DFT results

In$_3$GaTeSeS$_2$ (space group Cm)
functional: r2SCAN+D3(BJ)
ΔH$_f$: -0.64 eV per atom

In$_3$BP$_3$As (space group R3m)
functional: r2SCAN+D3(BJ)-ATM
ΔH$_f$: -0.04 eV per atom

Sr$_3$GeO$_5$ (space group P$\bar{4}$3m)
functional: SevenNet-l3i5 (machine-learned potential)
ΔH$_f$: -2.52 eV per atom

Cs$_2$GeCl$_4$Br$_2$ (space group I4/mmm)
functional: DFT-LDA
ΔH$_f$: -1.62 eV per atom

GaAlNP (space group Pmc2$_1$)
functional: SCAN+rVV10
ΔH$_f$: -0.72 eV per atom

Ca$_3$Hg$_2$Ga (space group P4/mmm)
functional: DFT (PBEsol)
ΔH$_f$: -0.56 eV per atom

Hf$_2$ZrTaTi$_8$ (space group C2/m)
functional: r2SCAN meta-GGA
ΔH$_f$: 0.03 eV per atom

GaAlTe$_2$Se (space group Cc)
functional: r2SCAN meta-GGA
ΔH$_f$: -0.60 eV per atom